First-principles data

Task: estimate the r2SCAN result for AgPdMoO5 (C2/c) (remark: has imaginary modes).
Answer: minimum phonon frequency (negative if imaginary) -116 1/cm

Q: What does r2SCAN give for Ag2BiCuF8 (P-1) (remark: has imaginary modes)?
A: The minimum phonon frequency (negative if imaginary) is -45 1/cm.

Task: estimate the r2SCAN result for CsH3F4 (R-3c) (remark: has imaginary modes).
Answer: minimum phonon frequency (negative if imaginary) -24 1/cm and max. phonon frequency 3212 1/cm

Q: What does r²SCAN+U+rVV10 give for RbNaFe2Br8 (C2/m) (remark: has imaginary modes)?
A: The minimum phonon frequency (negative if imaginary) is -20 1/cm, the max. phonon frequency is 317 1/cm and the maximum ωLO(Γ) is 315 1/cm.

Q: What does r²SCAN+rVV10 give for SrCuTaS4 (P21/m) (remark: has imaginary modes)?
A: The minimum phonon frequency (negative if imaginary) is -40 1/cm, the max. phonon frequency is 471 1/cm and the maximum ωLO(Γ) is 471 1/cm.

Q: What does r2SCAN give for Ag2Ti4O9 (C2/m) (remark: has imaginary modes)?
A: The minimum phonon frequency (negative if imaginary) is -45 1/cm, the max. phonon frequency is 1000 1/cm and the maximum ωLO(Γ) is 1000 1/cm.

Q: What does r²SCAN+rVV10 give for ordered GeTe0.8Se0.2 (I4/mmm) (remark: has imaginary modes)?
A: The minimum phonon frequency (negative if imaginary) is -118 1/cm.

Q: What does r2SCAN give for Ca2IrO4 (Cmmm) (remark: has imaginary modes)?
A: The minimum phonon frequency (negative if imaginary) is -601 1/cm.

Q: What does r²SCAN+U give for Mg2CrSbO6 (P21/m) (remark: has imaginary modes)?
A: The minimum phonon frequency (negative if imaginary) is -105 1/cm, the max. phonon frequency is 784 1/cm and the maximum ωLO(Γ) is 782 1/cm.

Q: What does r2SCAN give for ZnSnO3 (R-3c) (remark: has imaginary modes)?
A: The minimum phonon frequency (negative if imaginary) is -78 1/cm, the max. phonon frequency is 711 1/cm and the maximum ωLO(Γ) is 711 1/cm.

Q: What does r2SCAN give for BiSc2WO8 (Cmmm) (remark: has imaginary modes)?
A: The minimum phonon frequency (negative if imaginary) is -495 1/cm.

Q: What does r²SCAN+U give for BaCrV2O8 (P-3m1) (remark: has imaginary modes)?
A: The minimum phonon frequency (negative if imaginary) is -228 1/cm and the max. phonon frequency is 1002 1/cm.

Q: What does r²SCAN+U give for SrCoWO6 (C2) (remark: has imaginary modes)?
A: The minimum phonon frequency (negative if imaginary) is -24 1/cm and the max. phonon frequency is 803 1/cm.

Q: What does r²SCAN+rVV10 give for cubic antiperovskite Rb3OBr (remark: has imaginary modes)?
A: The minimum phonon frequency (negative if imaginary) is -24 1/cm, the max. phonon frequency is 312 1/cm and the maximum ωLO(Γ) is 290 1/cm.

Task: estimate the r²SCAN+U result for SrCa2CoF8 (P2/m) (remark: has imaginary modes).
Answer: minimum phonon frequency (negative if imaginary) -97 1/cm, max. phonon frequency 455 1/cm and maximum ωLO(Γ) 453 1/cm

Task: estimate the r²SCAN+rVV10 result for Sn2GeTe3 (Immm) (remark: has imaginary modes).
Answer: minimum phonon frequency (negative if imaginary) -85 1/cm

Task: estimate the r2SCAN result for Bi2CuTiO6 (P21/c) (remark: has imaginary modes).
Answer: minimum phonon frequency (negative if imaginary) -40 1/cm and max. phonon frequency 662 1/cm

Task: estimate the r2SCAN result for α-SnWO4 (remark: has imaginary modes).
Answer: minimum phonon frequency (negative if imaginary) -10 1/cm and max. phonon frequency 974 1/cm

Task: estimate the r²SCAN+U result for Li4PbFeO6 (C2) (remark: has imaginary modes).
Answer: minimum phonon frequency (negative if imaginary) -183 1/cm, max. phonon frequency 667 1/cm and maximum ωLO(Γ) 667 1/cm

Q: What does r2SCAN give for Ca2La4Ti5O18 (R-3m) (remark: has imaginary modes)?
A: The minimum phonon frequency (negative if imaginary) is -192 1/cm and the max. phonon frequency is 873 1/cm.

Q: What does r²SCAN+rVV10 give for Ba2Ti3Se8 (C2/m) (remark: has imaginary modes)?
A: The minimum phonon frequency (negative if imaginary) is -15 1/cm, the max. phonon frequency is 312 1/cm and the maximum ωLO(Γ) is 312 1/cm.

Task: estimate the r2SCAN result for BaSc2(SeO3)4 (P-1) (remark: has imaginary modes).
Answer: minimum phonon frequency (negative if imaginary) -16 1/cm and max. phonon frequency 894 1/cm

Task: estimate the r2SCAN result for V2WO8 (Cm) (remark: has imaginary modes).
Answer: minimum phonon frequency (negative if imaginary) -64 1/cm, max. phonon frequency 1094 1/cm and maximum ωLO(Γ) 1081 1/cm

Q: What does r2SCAN give for Lu2TiO5 (C2/c) (remark: has imaginary modes)?
A: The minimum phonon frequency (negative if imaginary) is -121 1/cm, the max. phonon frequency is 733 1/cm and the maximum ωLO(Γ) is 732 1/cm.

Task: estimate the r2SCAN result for CaAg2SiS4 (I222) (remark: has imaginary modes).
Answer: minimum phonon frequency (negative if imaginary) -56 1/cm, max. phonon frequency 534 1/cm and maximum ωLO(Γ) 534 1/cm

Q: What does r²SCAN+rVV10 give for Cs2PdI6 (I4/mmm) (remark: has imaginary modes)?
A: The minimum phonon frequency (negative if imaginary) is -16 1/cm, the max. phonon frequency is 210 1/cm and the maximum ωLO(Γ) is 210 1/cm.

Q: What does r²SCAN+U give for CoTiF6 (C2/m) (remark: has imaginary modes)?
A: The minimum phonon frequency (negative if imaginary) is -39 1/cm, the max. phonon frequency is 719 1/cm and the maximum ωLO(Γ) is 719 1/cm.

Task: estimate the r2SCAN result for LaY3(BO3)4 (R32) (remark: has imaginary modes).
Answer: minimum phonon frequency (negative if imaginary) -61 1/cm, max. phonon frequency 1392 1/cm and maximum ωLO(Γ) 1392 1/cm

Task: estimate the r2SCAN result for Bi2O2S (P-3m1) (remark: has imaginary modes).
Answer: minimum phonon frequency (negative if imaginary) -59 1/cm, max. phonon frequency 493 1/cm and maximum ωLO(Γ) 491 1/cm

Task: estimate the r2SCAN result for Ba4ZrTi3O12 (I4mm) (remark: has imaginary modes).
Answer: minimum phonon frequency (negative if imaginary) -234 1/cm and max. phonon frequency 794 1/cm

Task: estimate the r2SCAN result for Mg2VN3 (C2/c) (remark: has imaginary modes).
Answer: minimum phonon frequency (negative if imaginary) -244 1/cm, max. phonon frequency 873 1/cm and maximum ωLO(Γ) 873 1/cm

Q: What does r2SCAN give for SrZrN2 (R-3m) (remark: has imaginary modes)?
A: The minimum phonon frequency (negative if imaginary) is -27 1/cm and the max. phonon frequency is 602 1/cm.